Computed values

When an O vacancy with added F near the interface of SiO2 on the polar faces of GaN (1.4 Å into the amorphous SiO2 from interface 2, the N face, (000-1), of GaN against SiO2) is calculated with HISS (remark: one site in one model; includes a wider rearrangement of the stack; not checked against measurements), the passivation reaction energy Er (products minus reactants) using F₂ molecules as the reference, with the Fermi level halfway between the GaN band edges is -3.84 eV and the passivation energy ΔE_pass with HF as precursor and 1/2 H₂ as by-product (negative = exothermic), EF at midgap of GaN is -0.80 eV.